Calculated properties

According to r2SCAN+rVV10, RaGaSnH (space group P3m1) has a formation enthalpy of -0.57 eV per atom. According to r²SCAN, YAgAl (space group Pnma) has a formation enthalpy of -0.45 eV per atom. According to r²SCAN, Sr2Ca2In2N (space group I41/amd) has a formation enthalpy of -0.71 eV per atom. At the r2SCAN+rVV10 level, Hg3In4I4 (space group P-1) shows a formation enthalpy of -0.34 eV per atom. At the r²SCAN level, La3Cu2Ag (space group P-3m1) shows a formation enthalpy of -0.15 eV per atom. According to r²SCAN, TaNb6Pd (space group I4/mmm) has a formation enthalpy of -0.06 eV per atom. At the r2SCAN+rVV10 level, BiGeTe3 (space group P21/m) shows a formation enthalpy of -0.10 eV per atom. According to r²SCAN, CsNa3TiO4 (space group P-1) has a formation enthalpy of -2.29 eV per atom. According to r²SCAN, RhIr2Zn8 (space group Immm) has a formation enthalpy of -0.28 eV per atom. At the r²SCAN level, DyOsB2 (space group Pnma) shows a formation enthalpy of -0.65 eV per atom. According to r²SCAN, Nb2Cr3Mn (space group R-3m) has a formation enthalpy of 0.12 eV per atom. According to r²SCAN, Ba2YO4 (space group I4/mmm) has a formation enthalpy of -2.91 eV per atom.